Simulation summary

Q: What does r²SCAN ΔSCF give for substitutional Li on the Ga site paired with substitutional F on the O site in β-Ga$_{2}$O$_{3}$ in C2/m (charge -1, on the O site with 3 Ga at 1.84 to 1.94 Å and the Ga site with 4 O at 1.84 to 1.87 Å, atom: O with 2 Ga at 1.78 to 1.84 Å and 1 Li at 1.84 Å, 1.8 Å from the defect) (remark: such values missed their lab check)?
A: The O 1s XPS chemical shift vs. the equivalent site in the defect-free crystal is -1.67 eV, the ΔE$_{B}$(O 1s) relative to the perfect-crystal O site average is -1.55 eV, the initial-state O 1s binding-energy shift with respect to the corresponding site in the pristine crystal is -1.75 eV and the ΔE$_{B}$(O 1s) due to final-state effects (vs. the same site in the pristine host) is 0.08 eV.

Q: What does LAK ΔSCF on r²SCAN geometries give for an O atom (neighbours Ga at 1.83 Å (which has 4 O), Ga at 1.90 Å (4 O), Zn at 1.95 Å (4 O)) in amorphous Ga-Zn oxide (Ga:Zn = 5:1) (defect-free, quenched sample 7) (remark: not checked against measurements; a learned potential made the glass)?
A: The core-electron binding energy shift ΔCEBE of O 1s from the O mean in the defect-free film is -0.18 eV.

Q: What does PBEsol ΔSCF on HSE06 geometries give for an O atom (bonded to 2 Si at 1.59 to 1.61 Å with an angle of 137°; 3.7 Å from the defect's centre; 3.1 Å into the amorphous SiO2 from the interface at the Si face (0001) of 4H-SiC) at a Si dangling bond (backed by three C) with added F (charge 0; at the interface at the Si face (0001) of 4H-SiC) in a stack of 4H-SiC substrate with its polar faces covered by nitrided SiO$_{2}$ (remark: atoms' shifts narrowly missed their lab check; one small model of the interface)?
A: The core-level shift (CLS) of O 1s from its mean binding energy inside the pristine (defect-free) amorphous SiO$_{2}$ is -0.32 eV, the O 1s core-level shift in the initial-state approximation, relative to the average for atoms inside the amorphous SiO$_{2}$ in the absence of the defect is -0.20 eV and the core-hole relaxation contribution to the O 1s chemical shift vs. the defect-free a-SiO$_{2}$ interior average is -0.12 eV.

Q: What does r²SCAN ΔSCF give for an O atom (neighbours In at 2.05 Å (which has 5 O), In at 2.15 Å (6 O), In at 2.22 Å (6 O); 2.71 Å from the defect) at interstitial H (charge -1; as H on metal; nearest metals In at 1.8 Å, Zn at 2.2 Å, In at 2.8 Å, In at 3.2 Å and In at 3.2 Å) in a-In–Ga–Zn–O with cation ratio In:Ga:Zn = 10:1:1 (remark: not checked against measurements; a learned potential made the glass; usually not the lowest form at this charge; includes a lasting rearrangement of the glass; without the cell's charged background, about 0.2 eV higher per unit of positive charge)?
A: The core-electron binding energy shift ΔCEBE of O 1s from the O mean in the defect-free film is -0.66 eV.

Task: estimate the r²SCAN ΔSCF result for an O atom (neighbours In at 2.05 Å (which has 6 O), In at 2.14 Å (6 O), In at 2.24 Å (7 O), In at 2.57 Å (6 O)) in non-crystalline In$_{2}$O$_{3}$ (quenched, defect-free, sample ID 6) (remark: not checked against measurements; a learned potential made the glass).
Answer: core-electron binding energy shift ΔCEBE of O 1s from the O mean in the defect-free film -0.46 eV

Task: estimate the r²SCAN ΔSCF result for the O atom (of those within 4 Å) whose 1s level changes most at an O vacancy (charge +2) in amorphous In-Ga mixed oxide with a molar In-to-Ga ratio of 1:5 (remark: not checked against measurements; a learned potential made the glass; without the cell's charged background, about 0.2 eV higher per unit of positive charge; some sites aren't minima in HSE06; most sites include a lasting rearrangement of the glass).
Answer: relative O 1s binding energy (O mean in the defect-free film set to zero), mean across the 6 sites with 1 In + 2 Ga coordination 0.25 eV

Task: estimate the PBEsol ΔSCF on HSE06 geometries result for an O atom (bonded to 2 Si at 1.65 to 1.72 Å and 1 Hf at 2.40 Å; 3.5 Å from the defect's centre; 1.5 Å into the amorphous SiO2 from the interface) at interstitial H (charge +1; 0.9 Å into the amorphous SiO2 from the interface) in a stack of a-HfO$_{2}$-coated a-SiO$_{2}$ (remark: atoms' shifts narrowly missed their lab check; one small model of the interface).
Answer: ΔE$_{B}$(O 1s) relative to the same atom in the defect-free system 0.60 eV, initial-state contribution to the O 1s core-level shift relative to the same atom without the defect 0.50 eV and final-state contribution to the O 1s core-level shift relative to the same atom without the defect 0.10 eV

Q: What does HSE06 ΔSCF on r²SCAN+rVV10 geometries give for a surface O atom (bonded to O and 3 La; 2.7 Å below the adsorbate-free surface's top heavy atom) beside reacted ClF3 (split into ClF2 (on La) and F (on La)) on hydroxylated (0001) slab of hexagonal La$_{2}$O$_{3}$ (OH coverage: 10.0 nm⁻²) (adsorbed at an areal density of 0.83/nm²) (remark: its lab check passed, but had no case like this; one of several forms of this termination; the surface is metastable, as it has a lower form; the substrate's O line converged slowly; other products may be lower; a little less sure, as it converged slowly)?
A: The XPS chemical shift of O 1s from the substrate component is 3.05 eV.

Task: estimate the PBEsol ΔSCF on HSE06 geometries result for an O atom (bonded to 3 Hf at 2.00 to 2.12 Å; 2.6 Å from the defect's centre; 4.5 Å into the amorphous HfO2 from the SiO2/HfO2 interface nearest the channel's upper face) at an O vacancy (charge +2; 3.5 Å into the amorphous HfO2 from the SiO2/HfO2 interface nearest the channel's upper face) in a stack of HfO2/SiO2 on Si(001) (remark: atoms' shifts narrowly missed their lab check; one small model of the interface; atoms move off their sites; the defect has rebonded away from its first site; a final state kept from drawing electrons into an empty level; includes this model's interface dipole).
Answer: O 1s core-level shift relative to the mean binding energy inside the defect-free amorphous SiO$_{2}$ on the channel's upper face -1.48 eV, ground-state part of the O 1s core-level binding-energy shift vs. the average line in defect-free a-SiO$_{2}$ on the channel's upper face -0.20 eV and final-state ΔE$_{B}$ of O 1s relative to the mean line in amorphous SiO$_{2}$ on the channel's upper surface without the defect -1.28 eV

Task: estimate the HSE06 ΔSCF on r²SCAN geometries result for an O atom (neighbours In at 2.09 Å (which has 6 O), In at 2.13 Å (6 O), In at 2.13 Å (6 O); 2.45 Å from the defect) at an O vacancy holding one H (charge -1; as H on metal; the missing O was bonded to 4 In; nearest metals In at 1.6 Å, In at 2.0 Å, In at 2.3 Å, In at 2.7 Å and In at 3.8 Å) in a-In–Ga–Zn–O with cation ratio In:Ga:Zn = 4:1:1 (remark: not checked against measurements; a learned potential made the glass; it may ionize in a larger cell; metals trap two of the electrons, and in HSE06 such forms are almost never as stable as charge +1; without the cell's charged background, about 0.2 eV higher per unit of positive charge).
Answer: core-electron binding energy shift ΔCEBE of O 1s from the O mean in the defect-free film -0.83 eV

Q: What does LAK ΔSCF on r²SCAN geometries give for an O atom (neighbours Ga at 1.82 Å (which has 4 O), Zn at 1.91 Å (4 O), In at 2.17 Å (5 O); 2.77 Å from the defect) at interstitial H (charge -1; as H on metal; nearest metals In at 1.8 Å, Zn at 1.9 Å, Zn at 2.5 Å, Zn at 3.0 Å and Zn at 3.0 Å) in amorphous In-Ga-Zn oxide (In:Ga:Zn = 1:3:6) (remark: not checked against measurements; a learned potential made the glass; usually not the lowest form at this charge; without the cell's charged background, about 0.2 eV higher per unit of positive charge)?
A: The core-electron binding energy shift ΔCEBE of O 1s from the O mean in the defect-free film is -0.35 eV.

Task: estimate the PBEsol ΔSCF on HSE06 geometries result for an O atom (bonded to 2 Si at 1.62 to 1.65 Å with an angle of 135°; 3.3 Å from the defect's centre; 1.1 Å into the amorphous SiO2 from the interface) at a Si vacancy (charge 0; 2.0 Å into the Si0.75Ge0.25 from the interface) in a stack of SiO$_{2}$ on Si$_{0.75}$Ge$_{0.25}$(001) pseudomorphic to Si (remark: atoms' shifts narrowly missed their lab check; one small model of the interface; the alloy is an ordered stand-in; atoms move off their sites).
Answer: core-level shift (CLS) of O 1s from its mean binding energy inside the pristine (defect-free) amorphous SiO$_{2}$ -0.73 eV, O 1s core-level shift in the initial-state approximation, relative to the average for atoms inside the amorphous SiO$_{2}$ in the absence of the defect -0.02 eV and core-hole relaxation contribution to the O 1s chemical shift vs. the defect-free a-SiO$_{2}$ interior average -0.71 eV

Q: What does HSE06 ΔSCF on r²SCAN geometries give for an O atom (neighbours Ga at 1.85 Å (which has 4 O), Zn at 1.89 Å (4 O), Zn at 1.92 Å (4 O)) in a-In–Ga–Zn–O with cation ratio In:Ga:Zn = 1:1:4 (quenched, defect-free, sample ID 5) (remark: not checked against measurements; a learned potential made the glass)?
A: The core-electron binding energy shift ΔCEBE of O 1s from the O mean in the defect-free film is -0.20 eV.

Q: What does r²SCAN ΔSCF give for substitutional Ti on the Hf site paired with substitutional N on the O site in ordered Hf$_{0.5}$Zr$_{0.5}$O$_{2}$ in Pc (polar orthorhombic phase, Hf and Zr in alternate (001) planes, charge +3, on the O site with 2 Hf at 2.04 to 2.13 Å and 1 Zr at 2.17 Å, atom: O with 1 N at 1.45 Å, 1 Ti at 1.99 Å, 1 Zr at 2.42 Å and 1 Hf at 2.77 Å, 1.5 Å from the defect) (remark: such values missed their lab check)?
A: The O 1s XPS chemical shift vs. the equivalent site in the defect-free crystal is 2.85 eV, the ΔE$_{B}$(O 1s) relative to the perfect-crystal O site average is 2.63 eV, the initial-state O 1s binding-energy shift with respect to the corresponding site in the pristine crystal is 2.96 eV and the ΔE$_{B}$(O 1s) due to final-state effects (vs. the same site in the pristine host) is -0.11 eV.

Task: estimate the PBEsol ΔSCF on r²SCAN geometries result for an O atom (bonded to 3 Hf at 2.01 to 2.16 Å; 2.7 Å from the defect's centre; 4.1 Å into the monoclinic HfO2(010) from the electrode's outer plane) at H on O's site (2.0 Å into the monoclinic HfO2(010) from the electrode's outer plane) in a stack of monoclinic HfO2(010) between TiN(001) electrodes with 3.7 more O per nm² (remark: atoms' shifts narrowly missed their lab check; one small model of the interface; the shift's zero is unsure by a few tenths of an eV).
Answer: O 1s core-level shift relative to the mean binding energy 3 to 5.5 Å from the metal in defect-free monoclinic HfO$_{2}$(010) -0.11 eV, initial-state O 1s binding-energy shift with respect to the mean peak position 3–5.5 Å from the metal in monoclinic HfO$_{2}$(010) without the defect -0.08 eV and final-state relaxation contribution to the O 1s binding energy shift relative to the average for atoms 3 to 5.5 Å from the metal in pristine monoclinic HfO$_{2}$(010) -0.03 eV

Task: estimate the r²SCAN ΔSCF on HSE06 geometries result for an O atom (bonded to 2 Si at 1.61 to 1.65 Å with an angle of 162°; 4.6 Å from the defect's centre; 0.6 Å into the amorphous SiO2 from the interface) at a Si vacancy with added H (charge +1; 3.1 Å into the Si from the interface) in a stack of structural model 3 of SiO$_{2}$ on (001)-oriented Si (remark: atoms' shifts narrowly missed their lab check; one small model of the interface; atoms move off their sites).
Answer: ΔE$_{B}$(O 1s) relative to the same atom in the defect-free system 1.01 eV

Q: What does HSE06 ΔSCF on r²SCAN+rVV10 geometries give for an O atom (in C6H17HfN2O; bonded to H and Hf; accepting 2 H bonds from O) of the adsorbed product of the step O-Hf(NEtMe)3* + H2O → O-Hf(NEtMe)2(OH)* + HNEtMe (earlier: Hf(NEtMe)4 binds at O-H and loses NEtMe as HNEtMe) on amorphous Ta$_{2}$O$_{5}$ with a surface OH density of 4.7 nm⁻² (adsorbed at an areal density of 0.79/nm²) (remark: not checked against measurements; one small patch, and a learned potential made the glass; the surface is metastable, as it has a lower form; the product may have lower forms)?
A: The shift in O 1s core ionisation energy relative to oxygen attached to 2 H in H$_{2}$O gas is -3.76 eV.

Task: estimate the HSE06 ΔSCF on r²SCAN geometries result for an O atom (neighbours Zn at 1.96 Å (which has 4 O), Zn at 1.96 Å (4 O), Zn at 2.00 Å (4 O), Zn at 2.08 Å (5 O)) in amorphous In-Zn mixed oxide with a molar In-to-Zn ratio of 1:5 (quenched, defect-free, sample ID 5) (remark: not checked against measurements; a learned potential made the glass).
Answer: core-electron binding energy shift ΔCEBE of O 1s from the O mean in the defect-free film -0.14 eV

Q: What does PBEsol ΔSCF on HSE06 geometries give for an O atom (bonded to 1 H at 0.97 Å, 1 Ga at 1.95 Å, 1 Hf at 2.25 Å and 1 In at 2.29 Å; bonded to the added H; 2.0 Å into the amorphous InGa3Zn2O8 from the interface) at a Ga vacancy with added 3 H (charge 0; 2.5 Å into the amorphous InGa3Zn2O8 from the interface) in a stack of amorphous HfO2 on amorphous InGa3Zn2O8 (remark: atoms' shifts narrowly missed their lab check; one small model of the interface)?
A: The core-level shift (CLS) of O 1s from its mean binding energy inside the pristine (defect-free) amorphous InGa$_{3}$Zn$_{2}$O$_{8}$ is 1.02 eV, the O 1s core-level shift in the initial-state approximation, relative to the average for atoms inside the amorphous InGa$_{3}$Zn$_{2}$O$_{8}$ in the absence of the defect is 0.31 eV and the core-hole relaxation contribution to the O 1s chemical shift vs. the defect-free a-InGa$_{3}$Zn$_{2}$O$_{8}$ interior average is 0.71 eV.

Q: What does PBEsol ΔSCF on HSE06 geometries give for an O atom (bonded to 1 H at 1.01 Å, 1 Al at 1.88 Å and 2 Hf at 2.33 to 2.47 Å; bonded to the added H; 1.1 Å into the amorphous HfO2 from the interface) at interstitial H (charge +1; 0.7 Å into the amorphous HfO2 from the interface) in a stack of a-HfO$_{2}$-coated a-Al$_{2}$O$_{3}$ (remark: atoms' shifts narrowly missed their lab check; one small model of the interface; includes a wider rearrangement of the stack)?
A: The ΔE$_{B}$(O 1s) relative to the same atom in the defect-free system is 1.40 eV, the initial-state contribution to the O 1s core-level shift relative to the same atom without the defect is 0.88 eV and the final-state contribution to the O 1s core-level shift relative to the same atom without the defect is 0.52 eV.

Task: estimate the LAK ΔSCF on r²SCAN geometries result for an O atom (neighbours Ga at 1.84 Å (which has 4 O), Ga at 1.85 Å (4 O), Zn at 1.93 Å (4 O); 3.76 Å from the defect) at an O vacancy (charge +2; the missing O was bonded to 2 Ga and 1 Zn; nearest metals Ga at 1.9 Å, Zn at 2.0 Å, Ga at 2.7 Å, Ga at 3.3 Å and Zn at 3.4 Å) in amorphous Ga-Zn mixed oxide with a molar Ga-to-Zn ratio of 1:1 (remark: not checked against measurements; a learned potential made the glass; without the cell's charged background, about 0.2 eV higher per unit of positive charge).
Answer: core-electron binding energy shift ΔCEBE of O 1s from the O mean in the defect-free film 0.23 eV

Q: What does RPBE ΔSCF on r²SCAN+rVV10 geometries give for an O atom (bonded to Mo, and to Ti of the surface) of intact adsorbed MoOCl4 on clean (100) surface of TiN (adsorbed at an areal density of 0.86/nm²) (remark: not checked against measurements; partly dissociated, with a bond stretched by over 18%; may be in another magnetic state)?
A: The BE(O 1s) + Φ(adsorbate-free surface) − BE(O 1s, O bonded to Mo in MoOCl$_{4}$ gas) is -6.99 eV.

Q: What does HSE06 ΔSCF give for an O atom (bonded to 1 H at 1.00 Å and 2 Ge at 1.85 to 1.93 Å; bonded to the added H; 1.7 Å into the amorphous GeO2 from the interface) at interstitial H (charge +1; 1.7 Å into the amorphous GeO2 from the interface) in a stack of GeO$_{2}$/Ge(001) interface (remark: atoms' shifts narrowly missed their lab check; one small model of the interface)?
A: The ΔE$_{B}$(O 1s) relative to the same atom in the defect-free system is 2.73 eV.

Q: What does r²SCAN ΔSCF give for an O atom (neighbours Ga at 1.80 Å (which has 4 O), Ga at 1.97 Å (5 O), Zn at 2.03 Å (4 O), Zn at 2.49 Å (5 O); 2.17 Å from the defect) at an O vacancy (charge +2; the missing O was bonded to 2 Ga and 2 Zn; nearest metals Ga at 2.1 Å, Zn at 2.2 Å, Zn at 2.5 Å, Ga at 2.6 Å and Ga at 3.4 Å) in a-In–Ga–Zn–O with cation ratio In:Ga:Zn = 1:2:1 (remark: not checked against measurements; a learned potential made the glass; without the cell's charged background, about 0.2 eV higher per unit of positive charge)?
A: The core-electron binding energy shift ΔCEBE of O 1s from the O mean in the defect-free film is 0.43 eV.